First-principles data

the reaction Zn(C2H5)2* → Zn(C2H5)* + C2H5* on Rh(111) precovered with 15.9 Zn per nm², 1.01 nm² cell
functional: rev-vdW-DF2
length of the breaking Zn-C bond in the transition state: 2.36 Å
magnitude of the TS imaginary frequency with the slab atoms held fixed: 51 1/cm
Bader charge on the adsorbate in the transition state (net): -0.18 e
ZPE correction to the forward barrier: -0.01 eV